First-principles data

When CoGaMnTi (space group F-43m) is calculated with mBEEF (remark: doubtful), the magnetic moment is 0.9 μ_B/atom.